| Crystal | Space group | System | Functional | Remark | (+1/0) level relative to the valence band maximum [eV] | (+1/0) level's depth below the conduction band minimum [eV] | (0/-1) level relative to the valence band maximum [eV] | (0/-1) level's depth below the conduction band minimum [eV] |
|---|---|---|---|---|---|---|---|---|
| InAl3As4 | P-43m, no. 215 | Re at the In position (ReIn), ordered alloy | DFT-HSE06 | spin-orbit coupling matters here, and is left out; less sure for a partly filled d or f shell | 0.69 | 1.46 | 1.77 | 0.38 |